amorphous SiO2 with 4.1 OH per nm², tetrakis(dimethylamido)molybdenum adsorbed on a full inhibitor layer of bis(dimethylamino)dimethylsilane (bound by SiMe2(NMe2)2 + H* → SiC4H12N* + C2H7N; 2.1 per nm²), less one molecule per cell,, 1.45 nm² cell / rev-vdW-DF2//r2SCAN+rVV10 (remark: not checked against measurements; one patch of a glass that a learned potential made; the reference layer relaxed to a lower form; the slab has a lower form) / non-dissociative adsorption energy (negative if bound): -0.66 eV
bare Cu(111) surface, dicarbonyl(cyclopentadienyl)cobalt adsorbed, 0.88 nm² cell / r2SCAN+rVV10 (remark: a structure isn't fully relaxed) / non-dissociative adsorption energy (negative if bound): -1.34 eV